Simulation summary

compound & system & functional & remark & result \\
\hline
monoclinic gallium oxide & zirconium substituting for gallium, most favourable growth environment for this defect, position 4i, (x, y, z) = (0.34, 0, 0.19) & r2SCAN with HSE06 band edges & further charges may be stable & E$_{form}$ at the VBM (q = +1) -2.54 eV; E$_{form}$ at the VBM (q = 0) 1.61 eV \\
defect chalcopyrite CdAl$_2$Te$_4$ & interstitial aluminum & hybrid DFT (HSE06) & further charges may be stable & triple donor level (3+/2+) above E$_v$ 1.46 eV; triple donor level (3+/2+) below E$_c$ 1.12 eV; double donor level (2+/+) above E$_v$ 1.49 eV; double donor level (2+/+) below E$_c$ 1.09 eV; donor level (+/0) above E$_v$ 2.54 eV; donor level (+/0) below E$_c$ 0.04 eV \\